NiIr3 in R-3m by r2SCAN => elastic constant (C11) 636 GPa, elastic constant (C12) 209 GPa, elastic constant (C13) 165 GPa, elastic constant (C33) 598 GPa, elastic constant (C44) 171 GPa, elastic constant (C14) 41.5 GPa
Ca<sub>3</sub>SeF<sub>3</sub> in R-3, No. 148 by r2SCAN => elastic constant (C15) -0.1 GPa
HfZrCo in Ima2 by r2SCAN => elastic constant (C11) 192 GPa, elastic constant (C12) 64.0 GPa, elastic constant (C13) 63.4 GPa, elastic constant (C22) 173 GPa, elastic constant (C23) 146 GPa, elastic constant (C33) 172 GPa
C<sub>11</sub>H<sub>12</sub>CoN<sub>2</sub>O<sub>4</sub> in P-1, No. 2 by r²SCAN+rVV10 => elastic constant (C11) 47.8 GPa, elastic constant (C12) 12.0 GPa, elastic constant (C13) 7.9 GPa, elastic constant (C22) 44.9 GPa, elastic constant (C23) 13.1 GPa, elastic constant (C33) 28.3 GPa